According to r2SCAN on HSE06 geometries, In on Si's site next to interstitial Si in diamond cubic Si (space group Fd-3m) (charge 0, spin 1/2, about Cs symmetry, nucleus: Si with 4 Si at 2.36 to 2.37 Å, 4.72 Å from the atom with the most spin) (remark: probably depends on the cell's size; the isotropic part lacks core polarization) has a Si-29 contact hyperfine constant of -81.7 MHz and an anisotropic ²⁹Si hyperfine constant b (A∥ = a + 2b) of -1.74 MHz.